Calculated properties

compound & case & theory & remark & ¹¹⁵In NMR quadrupolar coupling parameter C_Q [MHz] \\
\hline
low-density non-crystalline InGaZnO4 (mass density 4.75 g/cm³) & In atom (bonded to 5 O; 3.52 Å from the defect) at an O vacancy (charge 0; the missing O was bonded to 2 In and 1 Ga; nearest metals In at 1.5 Å, Ga at 1.9 Å, Zn at 3.0 Å, In at 3.1 Å and Ga at 3.4 Å) & HSE06 on r²SCAN geometries & such values missed their lab check, which had only other elements; a learned potential made the glass; includes a lasting rearrangement of the glass & -271 \\